Within transition-state theory on rev-vdW-DF2//r2SCAN+rVV10, the reaction PhSH → S* + C6H5* + H* (in which further bonds part too; PhSH = benzenethiol) on bare W(110) surface (1.13 nm² slab cell, gas phase at 10 Pa) (remark: this method missed its lab check on sticking probabilities; a lower path may exist; with estimated vibrations) is found to have a lg(k/s⁻¹) for the reaction starting from the adsorbed state, 250 °C of 9.0. The reaction C4H10O3P* + H2 → BuPO3H2 + H* at a full inhibitor layer of butylphosphonic acid (bound by BuPO3H2 + OH* → PC4H10O3* + H2O; 5.4 per nm²) on amorphous Al2O3 with 7.2 OH per nm² (1.11 nm² cell) was studied in HSE06-D3(BJ)//r2SCAN+rVV10 (remark: r2SCAN+rVV10 missed its lab check on layers' densities and losses; one patch of a glass that a learned potential made; other bonds change too; the reference surface relaxed to a lower form; the slab has a lower form), where its energy of the separated products relative to the separated reactants equals 2.66 eV and its desorption energy of the gaseous by-product equals 1.06 eV. Within transition-state theory on optB88-vdW//r2SCAN+rVV10, the reaction Hf(NMe2)4 → Hf(NMe2)3* + NMe2* (Hf(NMe2)4 = tetrakis(dimethylamido)hafnium) at a full inhibitor layer of acetylacetone (enol) (bound by Hacac → C5H7O2* + ½ H2; 2.5 per nm²), less one molecule per cell, on bare Ru(0001) surface (1.57 nm² slab cell, gas phase at 10 Pa) (remark: not checked against measurements; from a constrained structure, not a true saddle; the inhibitors move aside, over an unknown barrier; with estimated vibrations) is found to have a lg(k/s⁻¹) for the reaction starting from the adsorbed state, 250 °C of -7.2. Within ωB97M-V//ωB97X-D3(BJ), RuH2(PF3)3 → RuH(PF3)3 + H (gas phase) (remark: not checked against measurements) is found to have a dissociation energy at 0 K of 3.12 eV. Within PBEsol + defect scattering theory, the Mo self-interstitial in Al5Mo [R-3c] (remark: not checked against measurements; a host atom left its site as it relaxed; may depend on the cell's size) is found to have an average residual resistivity per at.% over crystal directions, dilute limit of 62.4 μΩ cm per at.%. Within ωB97M-V/SMD//B3LYP-D4, the first intermediate in the aqueous cleavage of the Al-O bond of Al(OH)2(H2O)-OAl(OH)2(H2O) (a cluster model of Al2O3) by oxalic acid (3 further explicit waters, etchant at 1 mol/L, a path on which the metal first binds the new group; at this point: with the bond whole and a new group other than water on the metal) is found to have an Al-O Wiberg bond order (bond to the leaving group) of 0.40, a central Al atomic charge (IAO) of 1.57 e and an IAO charge on the leaving O of -0.89 e. the gas-phase dissociation BBr3(NCMe) → BBr3 + MeCN (NCMe: acetonitrile) was studied in PBE0-D3(BJ)//ωB97X-D3(BJ) (remark: not checked against measurements), where its dissociation energy at 0 K equals 0.55 eV. Within r2SCAN-D4//ωB97X-D3(BJ), the gas-phase dissociative ionization e⁻ + BuPO3H2 → nBu⁺ (rearranged) + PO(OH)2 + 2 e⁻ (parent molecule: butylphosphonic acid) (remark: not checked against measurements) is found to have a 0 K thermochemical limit for the reaction of 10.62 eV. Within ωB97M-V//ωB97X-D3(BJ), gaseous BBr3(SMe2) (name: tribromo(dimethyl sulfide)boron) (remark: not checked against measurements; DFT may falsely share the charge between the ion's pieces) is found to have an IP_ad (cation is a complex of weakly interacting fragments) of 8.94 eV. An O atom (neighbours Ga at 1.85 Å (which has 3 O), Ga at 1.91 Å (4 O), Ga at 2.04 Å (5 O); 2.05 Å from the defect) at an O vacancy holding one H (charge 0; as H on metal; the missing O was bonded to 2 Ga and 1 Zn; nearest metals Ga at 1.6 Å, Zn at 2.1 Å, Ga at 2.3 Å, Ga at 3.1 Å and Zn at 3.1 Å) in a-InGaZnO (In:Ga:Zn = 1:2:1) was studied in r2SCAN (remark: a learned potential made the glass; this form is never the stable one in HSE06), where its spin-up minus spin-down s-electron count in the atomic PAW sphere equals 0.004 electrons and its l = 1 projected spin population in the atom's PAW augmentation sphere equals 0.042 electrons. Within r2SCAN+rVV10 on rescaled rev-vdW-DF2 geometries, S_ad on RuAl(100) (Al termination) (1.4 S/nm², most stable site) (remark: the same calculation in rev-vdW-DF2 missed its lab check on pure metals) is found to have a sulfur chemisorption energy (gas reference: H2S minus H2, exothermic negative) of -1.90 eV. Within rev-vdW-DF2, the dissociation of adsorbed CH2C(CH)CH2 into adsorbed CH2CCH2 and CH on the Si-terminated (112) surface of tetragonal WSi2 (remark: this method missed its lab check; the barrier may be too low, as DFT didn't follow the whole path) is found to have an ETS − EIS, with the adsorbed reactant as initial state of 1.43 eV.